Calculated properties

[HSE06 with spin–orbit coupling] junction between Ge and Si0.03125Ge0.96875 grown on Si0.75Ge0.25(001): CBM of the second layer relative to the first layer = -0.0162 eV, VBM of the first layer relative to the second layer = 0.0361 eV, computed energy gap of the first layer = 0.583 eV, computed energy gap of the second layer = 0.603 eV
[HSE06 with spin–orbit coupling] junction between Al0.8125Ga0.1875As and AlAs grown on GaAs(001): CBM of the second layer relative to the first layer = -0.108 eV, VBM of the first layer relative to the second layer = 0.112 eV, computed energy gap of the first layer = 1.97 eV, computed energy gap of the second layer = 1.97 eV
[a dielectric-dependent hybrid with spin–orbit coupling] CaHf0.75Ti0.25O3/NaTa0.75Nb0.25O3 on SrTiO3(001) (remark: this method failed a lab check: barrier for electrons): CBM of the second layer relative to the first layer = -1.01 eV
[HSE06 with spin–orbit coupling] AlP/GaP on GaAs0.875P0.125(110): CBM of the second layer relative to the first layer = 0.358 eV, VBM of the first layer relative to the second layer = -0.573 eV, computed energy gap of the first layer = 2.07 eV, computed energy gap of the second layer = 1.86 eV; vs measured: the interface of AlP with GaP (zincblende): valence band offset 0.55 eV (GaP's edge is the higher)